Calculated properties

| formula | symmetry | system | functional | remark | unit-cell edge length a [Å] | c [Å] | ⟨d_NN⟩ (dopant site, 12-fold coordination) [Å] | ΔV_atom/V_atom [%] |
|---|---|---|---|---|---|---|---|---|
| L10 NiFe | P4/mmm | Cr substituting for Fe, 1 in 16 | r²SCAN | doubtful | 2.510 | 3.553 | 2.513 | 0.306 |